Q: What does HSE06+D3 give for H$_6$SeSBr$_2$ (No. 160) (+1% biaxial strain in the (0001) plane)?
A: The computed smallest direct gap is 5.520 eV.

Q: What does optB86b-vdW give for CdI2-type NiO$_2$ (+3% uniaxial strain along [0001]) (remark: doubtful: it relaxed to a cell whose proportions differ from the given one's by over 8%)?
A: The computed smallest direct gap is 1.048 eV.

Q: What does DD-RSH-CAM give for CdBe$_2$HgS$_4$ (No. 121)?
A: The computed smallest direct gap is 2.964 eV.

Task: estimate the HSE06 result for RuIn3 (P42/mnm) (+2% biaxial strain in the (110) plane).
Answer: computed smallest direct gap 0.922 eV, energy relative to the unstrained cell 9.016 meV/atom and mean in-plane stress, positive in tension 3.460 GPa